[DFT-r2SCAN] amorphous InGaZnO₄ cooled from the melt at 3 K/ps, O atom (bonded to 2 In and 1 Ga; 3.89 Å from the defect) at an O vacancy holding one H (charge +1; as H on metal; the missing O was bonded to 1 In and 2 Ga; nearest metals Ga at 1.5 Å, Ga at 2.0 Å, In at 2.5 Å, In at 3.2 Å and Ga at 3.6 Å) (remark: not checked against measurements; a learned potential made the glass; includes a lasting rearrangement of the glass; without the cell's charged background, about 0.2 eV higher per unit of positive charge; with the core hole its sign may differ): initial-state O 1s binding-energy shift (relative to its element's mean in the defect-free film) = -0.27 eV, initial-state O 1s binding-energy shift (relative to the same atom without the defect) = -0.29 eV